Calculated properties

Compound & Method & Remark & Cahill minimum lattice thermal conductivity at 300 K [W/mK] & Cahill–Pohl κ$_{min}$ in the high-temperature limit [W/mK] & Speed of sound (longitudinal) [km/s] & Transverse speed of sound [km/s] \\
\hline
amorphous Ge84Pb16 oxide & r2SCAN+rVV10 & a learned potential made the glass & 0.63 & 0.66 & 3.43 & 1.96 \\
amorphous 66.7SiO$_{2}$-20B$_{2}$O$_{3}$-13.3P$_{2}$O$_{5}$ (mol%) & r2SCAN+rVV10 & a learned potential made the glass & 0.97 & 1.1 & 4.96 & 3.05 \\
amorphous Ti85La10Zr5 oxide & r2SCAN+rVV10 & a learned potential made the glass & 1.2 & 1.4 & 6.40 & 3.33 \\
amorphous Al82Zr13Ta5 oxide & r2SCAN+rVV10 & a learned potential made the glass & 1.3 & 1.7 & 7.34 & 3.95 \\
amorphous As36Ga19Se45 & r2SCAN+rVV10 & a learned potential made the glass; its conductivities tend to be high & 0.34 & 0.35 & 2.69 & 1.48 \\
amorphous 72.6SiO$_{2}$-24.2Al$_{2}$O$_{3}$-3.2B$_{2}$O$_{3}$ (mol%) & r2SCAN+rVV10 & a learned potential made the glass & 1.1 & 1.3 & 6.11 & 3.53 \\
amorphous 81.8SnO$_{2}$-10.5In$_{2}$O$_{3}$-7.7SiO$_{2}$ (mol%) & r2SCAN+rVV10 & a learned potential made the glass & 0.95 & 1.1 & 5.21 & 2.65 \\
a-Ge$_{42}$Sb$_{27}$Te$_{31}$ & r2SCAN+rVV10 & a learned potential made the glass; its conductivities tend to be high & 0.33 & 0.34 & 2.78 & 1.54 \\
amorphous Zr37La31Al25Nb7 oxide & r2SCAN+rVV10 & a learned potential made the glass & 0.98 & 1.1 & 5.63 & 2.91 \\
a-Ge$_{21}$P$_{6}$Se$_{65}$S$_{8}$ & r2SCAN+rVV10 & a learned potential made the glass; its conductivities tend to be high & 0.26 & 0.26 & 2.17 & 1.18 \\
amorphous Si69La25Zr6 oxide & r2SCAN+rVV10 & a learned potential made the glass & 0.88 & 0.97 & 4.87 & 2.72 \\
a-Si$_{35}$Te$_{65}$ & r2SCAN+rVV10 & a learned potential made the glass; its conductivities tend to be high & 0.25 & 0.25 & 2.31 & 1.26 \\
a-As$_{47}$Ge$_{9}$Te$_{44}$ & r2SCAN+rVV10 & a learned potential made the glass; its conductivities tend to be high & 0.27 & 0.27 & 2.35 & 1.26 \\
amorphous 83SiO$_{2}$-14B$_{2}$O$_{3}$-2.9P$_{2}$O$_{5}$ (mol%) & r2SCAN+rVV10 & a learned potential made the glass; the cells have voids & 0.94 & 1.1 & 5.17 & 3.10 \\
amorphous 70.4Al$_{2}$O$_{3}$-14.8La$_{2}$O$_{3}$-14.8TiO$_{2}$ (mol%) & r2SCAN+rVV10 & a learned potential made the glass & 1.2 & 1.4 & 6.51 & 3.50 \\
a-Sn$_{7}$Se$_{93}$ & r2SCAN+rVV10 & a learned potential made the glass; its conductivities tend to be high & 0.23 & 0.23 & 1.98 & 1.04 \\